Calculated properties

According to r²SCAN+rVV10, SiH₄ adsorbed on aminated monoclinic HfO₂(001), with 3.8 bridging NH₂ and 3.8 bridging OH per nm² (molecular adsorption, coverage 0.95 nm⁻²) (remark: the surface is metastable, as it has a lower form) has a shortest adsorbate–surface H–Hf distance of 2.64 Å and a largest Δd(Si-H) on adsorption of 0.005 Å.